According to r²SCAN+rVV10, K4LiPa3Te8 in R-3m has a calculated band gap E$_{g}$ of 0.00 eV. According to r²SCAN+rVV10, Sr2EuI6 in C2/m has a calculated band gap E$_{g}$ of 1.25 eV. At the HSE level, TlIn2NpBr6 in R3 shows a calculated band gap E$_{g}$ of 3.17 eV. According to r²SCAN+rVV10, Cs3In2H4 in C2/c has a calculated band gap E$_{g}$ of 0.00 eV. At the r²SCAN level, Ti2TaSn in Cmcm shows a calculated band gap E$_{g}$ of 0.00 eV. At the r²SCAN+rVV10 level, monoclinic C$_{12}$H$_{19}$N$_{3}$O$_{4}$ in Pc, #7 shows a calculated band gap E$_{g}$ of 2.13 eV. According to r²SCAN, orthorhombic barium tantalum oxide Ba$_{2}$TaO$_{5}$ in Pnma, #62 has a calculated band gap E$_{g}$ of 1.09 eV. At the HSE level, tetragonal radium scandium sulfide Ra$_{3}$Sc$_{2}$S$_{6}$ in I4/mmm, #139 shows a calculated band gap E$_{g}$ of 1.99 eV. According to HSE, cubic gold indium titanium telluride Au$_{3}$InTiTe$_{4}$ in P$\bar{4}$3m, #215 has a calculated band gap E$_{g}$ of 1.62 eV. At the r²SCAN level, orthorhombic La-Ni-Sn compound La$_{3}$NiSn$_{7}$ in Amm2, #38 shows a calculated band gap E$_{g}$ of 0.00 eV. According to HSE, TlVBr4 in C2/m has a calculated band gap E$_{g}$ of 1.95 eV. At the HSE level, ZrSn in Pnma shows a calculated band gap E$_{g}$ of 0.00 eV. According to HSE, monoclinic C$_{4}$H$_{6}$HgN$_{8}$S$_{2}$ in P2$_{1}$/c, #14 has a calculated band gap E$_{g}$ of 3.73 eV. According to r²SCAN, MgHfPt2Bi2 in I-42d has a calculated band gap E$_{g}$ of 0.00 eV. According to r²SCAN, tetragonal V-Mn-Ni compound VMnNi$_{6}$ in P4/mmm, #123 has a calculated band gap E$_{g}$ of 0.00 eV. According to HSE, triclinic C$_{7}$H$_{7}$N$_{2}$NdO$_{8}$ in P$\bar{1}$, #2 (remark: 4f levels left out) has a calculated band gap E$_{g}$ of 4.42 eV.